1. TaCu3Te3Se (space group R3m, #160): GGA-PBEsol E_f -0.28 eV per atom
2. B1 CeS: r2SCAN meta-GGA ⟨vF⟩ 1.345 10⁵ m/s